Simulation summary

| formula | space group | method | result |
|---|---|---|---|
| RbSrCdCl5 | C2/c | r²SCAN+rVV10 | per-atom electron population of the occupied Rb(4p) states 6.0; centre of gravity of the occupied Rb 4p states with respect to the top of the valence band -8.24 eV; per-atom electron population of the occupied Cd(4d) states 10; centre of gravity of the occupied Cd 4d states with respect to the top of the valence band -6.34 eV; per-atom electron population of the occupied Cl(3p) states 5.8; centre of gravity of the occupied Cl 3p states with respect to the top of the valence band -0.88 eV |
| BaSrSnO₄ | Cmcm, #63 | r2SCAN | per-atom electron population of the occupied O(2p) states 5.2; centre of gravity of the occupied O 2p states with respect to the top of the valence band -1.42 eV |
| Li₃AlMo₂O₆(AsO₄)₂ | P1̄, #2 | r2SCAN | per-atom electron population of the occupied Al(3p) states 0.7; centre of gravity of the occupied Al 3p states with respect to the top of the valence band -4.24 eV; per-atom electron population of the occupied Mo(4d) states 3.4; centre of gravity of the occupied Mo 4d states with respect to the top of the valence band -4.07 eV; per-atom electron population of the occupied As(4s) states 0.5; centre of gravity of the occupied As 4s states with respect to the top of the valence band -8.33 eV |
| CuScSnS₃ | Cmcm, #63 | r2SCAN | per-atom electron population of the occupied S(3p) states 4.8; centre of gravity of the occupied S 3p states with respect to the top of the valence band -3.44 eV |
| SrAu₃Ge | I4mm, #107 | r2SCAN | per-atom electron population of the occupied Au(5d) states 9.7; centre of gravity of the occupied Au 5d states with respect to the Fermi energy -4.63 eV; per-atom electron population of the occupied Ge(4s) states 1.6; centre of gravity of the occupied Ge 4s states with respect to the Fermi energy -8.96 eV; per-atom electron population of the occupied Ge(4p) states 3.4; centre of gravity of the occupied Ge 4p states with respect to the Fermi energy -3.51 eV |
| BiTeAt | P3m1, #156 | r²SCAN+rVV10 | per-atom electron population of the occupied Bi(6s) states 2.0; centre of gravity of the occupied Bi 6s states with respect to the top of the valence band -10.54 eV; per-atom electron population of the occupied Bi(6p) states 2.6; per-atom electron population of the occupied Te(5s) states 1.9; centre of gravity of the occupied Te 5s states with respect to the top of the valence band -10.42 eV; per-atom electron population of the occupied Te(5p) states 4.3 |
| Ta2Rh9Zn | P4/mmm | r2SCAN | per-atom electron population of the occupied Ta(5d) states 3.7; centre of gravity of the occupied Ta 5d states with respect to the Fermi energy -3.28 eV; per-atom electron population of the occupied Rh(4d) states 8.2; centre of gravity of the occupied Rh 4d states with respect to the Fermi energy -2.85 eV; per-atom electron population of the occupied Zn(3d) states 10; centre of gravity of the occupied Zn 3d states with respect to the Fermi energy -7.00 eV |
| Ba₃YIr₂O₉ | P3̄m1, #164 | r2SCAN | per-atom electron population of the occupied O(2p) states 5.0; centre of gravity of the occupied O 2p states with respect to the Fermi energy -3.86 eV |
| Ba2In3Sn | Pmm2 | r2SCAN | per-atom electron population of the occupied Sn(5s) states 1.4; centre of gravity of the occupied Sn 5s states with respect to the Fermi energy -7.59 eV; per-atom electron population of the occupied Sn(5p) states 3.3; centre of gravity of the occupied Sn 5p states with respect to the Fermi energy -2.22 eV |
| CaMg₁₅In₄ | P4/mmm, #123 | r2SCAN | per-atom electron population of the occupied In(5s) states 1.7; centre of gravity of the occupied In 5s states with respect to the Fermi energy -5.59 eV; per-atom electron population of the occupied In(5p) states 3.6; centre of gravity of the occupied In 5p states with respect to the Fermi energy -2.46 eV |
| ordered Rb₀.₈₇₅Na₀.₁₂₅Ge | Pa3̄, #205 | r2SCAN | per-atom electron population of the occupied Rb(4p) states 6.0; centre of gravity of the occupied Rb 4p states with respect to the top of the valence band -11.88 eV; per-atom electron population of the occupied Ge(4s) states 1.6; centre of gravity of the occupied Ge 4s states with respect to the top of the valence band -6.71 eV; per-atom electron population of the occupied Ge(4p) states 3.0; centre of gravity of the occupied Ge 4p states with respect to the top of the valence band -1.21 eV |
| Ni₂RuPdAl₄ | R3̄m, #166 | r2SCAN | per-atom electron population of the occupied Ni(3d) states 8.9; centre of gravity of the occupied Ni 3d states with respect to the Fermi energy -2.19 eV; per-atom electron population of the occupied Ru(4d) states 7.7; centre of gravity of the occupied Ru 4d states with respect to the Fermi energy -2.72 eV; per-atom electron population of the occupied Pd(4d) states 9.4; centre of gravity of the occupied Pd 4d states with respect to the Fermi energy -4.41 eV |
| K₄CoIr₃S₈ | R3̄m, #166 | r2SCAN | per-atom electron population of the occupied K(3p) states 6.0; centre of gravity of the occupied K 3p states with respect to the top of the valence band -14.50 eV; per-atom electron population of the occupied Co(3d) states 7.6; centre of gravity of the occupied Co 3d states with respect to the top of the valence band -1.58 eV; per-atom electron population of the occupied Ir(5d) states 7.6; centre of gravity of the occupied Ir 5d states with respect to the top of the valence band -2.56 eV |
| Sc₆SbAs₂Te₃ | C2/m, #12 | r2SCAN | per-atom electron population of the occupied Te(5p) states 4.7; centre of gravity of the occupied Te 5p states with respect to the Fermi energy -4.02 eV |
| CaNiCuGa | R3m, #160 | r2SCAN | per-atom electron population of the occupied Ga(4p) states 3.0; centre of gravity of the occupied Ga 4p states with respect to the Fermi energy -2.80 eV |
| Mg₃Rh | Pmmn, #59 | r2SCAN | per-atom electron population of the occupied Rh(4d) states 9.0; centre of gravity of the occupied Rh 4d states with respect to the Fermi energy -2.07 eV |
| C₁₀H₈Cl₂N₂O₃S₂Sb₂ | P1̄, #2 | r²SCAN+rVV10 | per-atom electron population of the occupied N(2p) states 2.7; centre of gravity of the occupied N 2p states with respect to the top of the valence band -7.42 eV; per-atom electron population of the occupied H(1s) states 0.7; centre of gravity of the occupied H 1s states with respect to the top of the valence band -6.10 eV; per-atom electron population of the occupied Sb(5s) states 1.7; centre of gravity of the occupied Sb 5s states with respect to the top of the valence band -6.66 eV |
| BiCmCl₆ | C2, #5 | r²SCAN+rVV10 | per-atom electron population of the occupied Bi(6s) states 2.0; centre of gravity of the occupied Bi 6s states with respect to the top of the valence band -8.71 eV; per-atom electron population of the occupied Bi(6p) states 1.8; number of electrons in occupied 6d states per curium atom 1.7; number of electrons in occupied 5f states per curium atom 7.1; centre of the filled Cm 5f band with respect to the valence band maximum -1.39 eV |
| Fe₃Rh₃Si₂ | R3m, #160 | r2SCAN | per-atom electron population of the occupied Fe(3d) states 6.6; centre of gravity of the occupied Fe 3d states with respect to the Fermi energy -3.52 eV; per-atom electron population of the occupied Rh(4d) states 8.4; centre of gravity of the occupied Rh 4d states with respect to the Fermi energy -3.83 eV; per-atom electron population of the occupied Si(3p) states 3.0; centre of gravity of the occupied Si 3p states with respect to the Fermi energy -5.10 eV |
| Nb₂S₉ | P1̄, #2 | r²SCAN+rVV10 | per-atom electron population of the occupied Nb(4d) states 4.0; centre of gravity of the occupied Nb 4d states with respect to the top of the valence band -3.23 eV; per-atom electron population of the occupied S(3p) states 4.2; centre of gravity of the occupied S 3p states with respect to the top of the valence band -3.90 eV |
| LaAu₃Sc₄O₁₂ | Im3̄, #204 | r2SCAN | per-atom electron population of the occupied Sc(3d) states 1.2; centre of gravity of the occupied Sc 3d states with respect to the top of the valence band -2.80 eV; per-atom electron population of the occupied O(2p) states 4.9; centre of gravity of the occupied O 2p states with respect to the top of the valence band -2.38 eV |
| LaY₂ScSb₄ | P2/m, #10 | r²SCAN+rVV10 | per-atom electron population of the occupied Sb(5s) states 1.5; centre of gravity of the occupied Sb 5s states with respect to the Fermi energy -8.96 eV; per-atom electron population of the occupied Sb(5p) states 3.9; centre of gravity of the occupied Sb 5p states with respect to the Fermi energy -2.14 eV |
| Hf₂MnRu | P4/mmm, #123 | r2SCAN | per-atom electron population of the occupied Hf(5d) states 3.0; centre of gravity of the occupied Hf 5d states with respect to the Fermi energy -2.53 eV; per-atom electron population of the occupied Mn(3d) states 5.8; centre of gravity of the occupied Mn 3d states with respect to the Fermi energy -2.19 eV; per-atom electron population of the occupied Ru(4d) states 7.4; centre of gravity of the occupied Ru 4d states with respect to the Fermi energy -2.78 eV |
| CaAl₆ | P4/nbm, #125 | r2SCAN | per-atom electron population of the occupied Al(3p) states 2.2; centre of gravity of the occupied Al 3p states with respect to the Fermi energy -3.28 eV |